Within HSE06-D3(BJ)//r2SCAN+rVV10 with a ωB97M-V cluster correction, the etch step (*CH2)(*O)2SiF + HF(g) + H2O(g) → (*CH2)(*O)SiF2 + *OH + H2O(g) (HF breaking the Si-O back bond, with H2O as the proton's relay; CH2 in place of one of the site's O neighbours) on α-cristobalite SiO2(101) with 4.9 single silanols per nm² (1.63 nm² cell) (remark: not checked against measurements) is found to have a co-adsorption energy of the two reactant molecules (negative if bound) of -1.22 eV, a ΔE_rxn with reactants and products at infinite separation of 0.22 eV and a reaction energy ΔEr (free reactants to adsorbed products, desorption excluded) of -0.27 eV.